Computed values

crystal; symmetry; theory; result
CdGa4Sb4S; R3m; r2SCAN+rVV10; "nearest neighbours (Ga–S) 2.31 Å; nearest neighbours (Cd–S) 2.63 Å; nearest neighbours (Ga–Sb) 2.63 Å"
LaTeF; P63/mmc, No. 194; DFT-r2SCAN; "nearest neighbours (La–F) 2.49 Å; nearest neighbours (La–Te) 3.37 Å"
orthorhombic ZnTa2O6; -; DFT-r2SCAN; "nearest neighbours (Ta–O) 1.93 Å; nearest neighbours (Zn–O) 1.97 Å"
La5Ta2O12; C2/m, No. 12; DFT-r2SCAN; "nearest neighbours (Ta–O) 1.96 Å; nearest neighbours (La–O) 2.42 Å"
Ca3C3S; Cm, No. 8; DFT-r2SCAN; "nearest neighbours (C–C) 1.33 Å; nearest neighbours (Ca–C) 2.46 Å; nearest neighbours (Ca–S) 2.71 Å"
Sc2(SeO3)3; P63/m, No. 176; DFT-r2SCAN; "nearest neighbours (Se–O) 1.68 Å; nearest neighbours (Sc–O) 2.02 Å"
Cs3In2I7; I4/mmm, No. 139; r2SCAN+rVV10; "nearest neighbours (In–I) 2.99 Å; nearest neighbours (Cs–I) 3.79 Å"
FeTh2S5; C2/c, No. 15; DFT-r2SCAN; "nearest neighbours (Fe–S) 2.50 Å; nearest neighbours (Th–S) 2.77 Å"
Al2TiBr8; Pnnm; r2SCAN+U+rVV10; "nearest neighbours (Al–Br) 2.26 Å; nearest neighbours (Ti–Br) 2.71 Å"
La2SnS5; Pbam; DFT-r2SCAN; "nearest neighbours (Sn–S) 2.55 Å; nearest neighbours (La–S) 2.84 Å"
CdZnO2; Pmn21; DFT-r2SCAN; "nearest neighbours (Zn–O) 1.96 Å; nearest neighbours (Cd–O) 2.18 Å"
GdS2; P21/c, No. 14; DFT-r2SCAN; "nearest neighbours (S–S) 2.14 Å; nearest neighbours (Gd–S) 2.79 Å"
YbPO4; I41/amd; DFT-r2SCAN; "nearest neighbours (P–O) 1.54 Å; nearest neighbours (Yb–O) 2.27 Å"
Ag3VTe4; P-43m, No. 215; r2SCAN+rVV10; "nearest neighbours (V–Te) 2.62 Å; nearest neighbours (Ag–Te) 2.70 Å"
YIrO5; C2/c, No. 15; DFT-r2SCAN; "nearest neighbours (Ir–O) 1.77 Å; nearest neighbours (Y–O) 2.22 Å"
Ti4C3O; Cmmm, No. 65; DFT-r2SCAN; "nearest neighbours (Ti–C) 2.10 Å; nearest neighbours (Ti–O) 2.18 Å"
KAlMo2O8; P-3m1, No. 164; DFT-r2SCAN; "nearest neighbours (Mo–O) 1.72 Å; nearest neighbours (Al–O) 1.89 Å; nearest neighbours (K–O) 2.84 Å"
Ag2HgGeS4; Pc, No. 7; DFT-r2SCAN; "nearest neighbours (Ge–S) 2.22 Å; nearest neighbours (Ag–S) 2.51 Å; nearest neighbours (Hg–S) 2.54 Å"
Ca4N2S; Cmcm, No. 63; DFT-r2SCAN; "nearest neighbours (Ca–N) 2.37 Å; nearest neighbours (Ca–S) 2.73 Å"
Gd3Y5O12; P1, No. 1; DFT-r2SCAN; "nearest neighbours (Y–O) 2.25 Å; nearest neighbours (Gd–O) 2.28 Å"
Sr2Ca2As2O; I4/mmm, No. 139; r2SCAN+rVV10; "nearest neighbours (Ca–O) 2.30 Å; nearest neighbours (Sr–O) 2.73 Å; nearest neighbours (Ca–As) 3.13 Å"
orthorhombic cordierite Mg2Al4Si5O18; -; DFT-r2SCAN; "nearest neighbours (Si–O) 1.58 Å; nearest neighbours (Al–O) 1.71 Å; nearest neighbours (Mg–O) 2.10 Å"
Sr3In2O6; I4/mmm, No. 139; DFT-r2SCAN; "nearest neighbours (In–O) 2.07 Å; nearest neighbours (Sr–O) 2.36 Å"
Sr2Mn3O8; C2/m, No. 12; r2SCAN+U; "nearest neighbours (Mn–O) 1.87 Å; nearest neighbours (Sr–O) 2.38 Å"